Computed values

BiAlTeO6 (P312) / r2SCAN+rVV10 / magnetization M: 0.00 Bohr magnetons per atom
Al2Si2O7 (C2/c) / r²SCAN (remark: without LO-TO splitting) / ω_max(Γ): 1130 1/cm
Tb2Co2In (Cmmm) / r²SCAN (remark: 4f moments left out) / magnetization M: 0.00 Bohr magnetons per atom
SrMnCl4 (I4_1/a) / r2SCAN+U+rVV10 / K0: 37 GPa
Ba5V3O13 (P6_3/m) / HSE / theoretical E_gap: 3.34 eV
Ca2LaFe2GaO8 (Pm) / r²SCAN / K0: 152 GPa
Fe2C (diiron carbide) (Pnnm) / r²SCAN / K0: 238 GPa
YRuCu (Pnma), start: r²SCAN / G0W0 from r2SCAN / G0W0 electron lifetime at 2 eV: 6.1 fs / G₀W₀ IMFP for 2 eV electrons: 2.1 nm / hot-hole lifetime at 2 eV (G0W0): 2.0 fs / hole λ_inel (2 eV, G₀W₀): 0.3 nm / G₀W₀ IMFP for 5 eV electrons: 0.43 nm
FeTa2O6 (P42/mnm), (110) surface / r²SCAN / ionisation energy: 4.71 eV
SrGa4Se7 (Pc) / G0W0 with spin-orbit coupling / theoretical E_gap: 3.01 eV
ZnIn5S8 (F-43m) / r²SCAN / heat of formation: -0.74 eV per atom
K4OsO5 (C2) / r²SCAN / K0: 30 GPa
Lu3GaO6 (R-3) / r²SCAN / phonon thermal conductivity κph in the direction where it is highest, from the Boltzmann equation with r2SCAN at room temperature: 11.49 W/m-K
KNbS2 (P63/mmc) / the Bethe-Salpeter equation (on r2SCAN's bands) / Eb^BSE (lowest singlet exciton): 0.108 eV / exciton singlet–triplet splitting: 23.6 meV / lowest bright exciton oscillator strength for optimally polarised light: 2.5 per nm³ / total oscillator strength of the first bright excitonic transition: 1.65 per nm³ / splitting between the lowest singlet and the first non-dark singlet: 0.000 meV / E(first bright exciton) − E(S1): 0.000 meV
K10Co4O9 (P1) / HSE06, on the structure from r2SCAN+U / high-frequency dielectric constant: 2.95
ScPt2In2 (Pmmn) / r²SCAN / K0: 119 GPa